First-principles data

Calculations on [NbO2(OH)3]²⁻ in aqueous solution (distorted trigonal bipyramidal, singlet) with B3LYP-D4/C-PCM with no outer waters yield a bond length from Nb to oxo of 1.803 Å, a shortest bond length from Nb to hydroxide of 2.055 Å and a longest bond length from Nb to hydroxide of 2.088 Å.